First-principles data

Task: estimate the HSE06 result for P substituting for S (site 2 of 4) in a sheet of TaMo3S4Se4 (1 in 12).
Answer: density of states N(E) averaged over approximately EF ± 0.4 eV 0.192 states/eV per atom

Task: estimate the PBEsol result for substitutional S on the Se site in tetragonal TaNbSe8 (space group No. 89) (dopant: S, 6.25%) (remark: doubtful: the cells may differ in a second way, such as a distortion that only some of them made, so their differences needn't come from the stated change).
Answer: density of states N(E) averaged over approximately EF ± 0.4 eV 0.262 states/eV per atom

Task: estimate the HISS result for HfTiV10 (space group C2/m).
Answer: density of states N(E) averaged over approximately EF ± 0.4 eV 0.913 states/eV per atom

Q: What does r²SCAN+rVV10 give for substitutional Ta on the Pt site in rhombohedral PtTe (space group No. 166) (sublattice concentration 1/14)?
A: The density of states N(E) averaged over approximately EF ± 0.4 eV is 0.436 states/eV per atom.